1. amorphous In-Ga-Zn oxide (In:Ga:Zn = 1:3:6), Ga atom (neighbours O at 1.82, 1.83, 1.89 and 1.89 Å; nearest metal Zn at 2.89 Å), defect-free, quenched sample 1: r²SCAN ΔSCF (remark: not checked against measurements; a learned potential made the glass) Ga 2p core-level shift (CLS) from the mean Ga binding energy in the pristine film -0.02 eV
2. amorphous indium gallium oxide with an atomic In:Ga ratio of 1:5, Ga atom (with a share of the trapped electrons; neighbours O at 1.85, 1.86 and 1.87 Å; nearest metal In at 2.48 Å; 4.38 Å from the defect) at interstitial H (charge -1; as a hydroxyl; nearest metals Ga at 2.3 Å, Ga at 2.4 Å, In at 2.6 Å, Ga at 2.8 Å and Ga at 3.0 Å): HSE06 ΔSCF on r²SCAN geometries (remark: not checked against measurements; a learned potential made the glass; metals trap two of the electrons, and in HSE06 such forms are almost never as stable as charge +1; without the cell's charged background, about 0.2 eV higher per unit of positive charge) Ga 2p core-level shift (CLS) from the mean Ga binding energy in the pristine film -0.68 eV
3. amorphous In-Ga-Zn-O (In:Ga:Zn = 1:3:2), Ga atom (with a share of the trapped electrons; neighbours O at 1.86, 1.87 and 1.89 Å; nearest metal Ga at 2.40 Å; 2.95 Å from the defect) at interstitial H (charge -1; as a hydroxyl; nearest metals Zn at 2.6 Å, In at 2.6 Å, In at 2.7 Å, Ga at 3.0 Å and Ga at 3.1 Å): r²SCAN ΔSCF (remark: not checked against measurements; a learned potential made the glass; metals trap two of the electrons, and in HSE06 such forms are almost never as stable as charge +1; without the cell's charged background, about 0.2 eV higher per unit of positive charge) Ga 2p core-level shift (CLS) from the mean Ga binding energy in the pristine film -0.59 eV
4. sapphire (Al<sub>2</sub>O<sub>3</sub>), Ga<sub>Al</sub>–V<sub>O</sub> pair, charge +2, atom: Ga with 5 O at 1.82 to 2.06 Å, part of the defect: PBEsol ΔSCF on r²SCAN geometries (remark: such values missed their lab check, which had only other elements) Ga 2p core-level shift with respect to Ga_Al in the 0 charge state 1.20 eV